Ga3InN4 (Cm) / r²SCAN / density: 6.374 g/cm³ / mean distance to the closest neighbouring atom: 1.968 Å / length of lattice vector a: 12.06 Å / cell length b: 3.266 Å / lattice parameter c: 5.681 Å / cell angle beta (conventional cell): 117.8 °
B2 VRu (Pm-3m), -2% biaxial strain in the (001) plane / LDA / density: 9.910 g/cm³ / mean distance to the closest neighbouring atom: 2.550 Å / distance from ruthenium to the closest atom in its first coordination shell: 2.550 Å / maximum first-shell bond length around ruthenium: 2.550 Å / out-of-plane strain normal to (001): 3.212 %
orthorhombic InS2ScTe (Imm2) / GGA-PBE / density: 3.463 g/cm³ / mean distance to the closest neighbouring atom: 2.541 Å / length of lattice vector a: 7.671 Å / cell length b: 7.887 Å / lattice parameter c: 11.14 Å / average distance from the Sc site to its 4 nearest neighbors: 2.551 Å
tetragonal Ba2O6PbZr (P4/mmm), P4/mmm order with 67% unlike pairs / GGA-PBE / density: 7.052 g/cm³ / mean distance to the closest neighbouring atom: 2.296 Å
orthorhombic O2SnSr (Cmc21) / rVV10 / density: 5.637 g/cm³ / mean distance to the closest neighbouring atom: 2.240 Å / length of lattice vector a: 5.061 Å / cell length b: 5.218 Å / lattice parameter c: 10.63 Å / average distance from the Sr site to its 4 nearest neighbors: 2.579 Å
trigonal S4SnTe4W3 (P3m1) / PBE+D3(BJ) / density: 8.361 g/cm³ / mean distance to the closest neighbouring atom: 2.597 Å / length of lattice vector a: 3.349 Å / lattice parameter c: 26.77 Å / average distance from the Sn site to its 3 nearest neighbors: 2.544 Å
rhombohedral ordered Sc0.5Ga0.5N (R-3m) / LDA / density: 5.897 g/cm³ / mean distance to the closest neighbouring atom: 2.145 Å / length of lattice vector a: 3.084 Å / lattice parameter c: 14.64 Å / average distance from the Ga site to its 6 nearest neighbors: 2.131 Å
Sr2BiNbO6 (P4/mmm) / GGA-PBE / density: 6.108 g/cm³ / mean distance to the closest neighbouring atom: 2.246 Å / length of lattice vector a: 4.278 Å / lattice parameter c: 8.513 Å / average distance from the Sr site to its 12 nearest neighbors: 3.022 Å
zinc-blende AsGa, -1% biaxial strain in the (001) plane / GGA-PBE / density: 5.064 g/cm³ / mean distance to the closest neighbouring atom: 2.488 Å / distance from gallium to the closest atom in its first coordination shell: 2.488 Å / maximum first-shell bond length around gallium: 2.488 Å / out-of-plane strain normal to (001): 0.870 %; vs experimental value: unstrained AsGa (cubic, F-43m): density = 5.32 g/cm³ (298 K)
monoclinic AlGaN4Sc2 (Pm) / GGA-PBE / density: 3.935 g/cm³ / mean distance to the closest neighbouring atom: 1.976 Å / length of lattice vector a: 5.891 Å / cell length b: 3.360 Å / lattice parameter c: 10.35 Å / cell angle beta (conventional cell): 90.32 °
Gadox (Gd2O2S) / GGA-PBE / density: 7.247 g/cm³ / mean distance to the closest neighbouring atom: 2.434 Å / length of lattice vector a: 3.869 Å / lattice parameter c: 6.691 Å / average distance from the Gd site to its 4 nearest neighbors: 2.317 Å; vs experimental value: density = 7.34 g/cm³, a = 3.848, c = 6.641 Å (powder, XRD pattern fitting)
Mg6S4SeTe (P3m1) / GGA-PBEsol / density: 2.691 g/cm³ / mean distance to the closest neighbouring atom: 2.482 Å / length of lattice vector a: 4.124 Å / lattice parameter c: 20.14 Å / average distance from the Mg site to its 4 nearest neighbors: 2.528 Å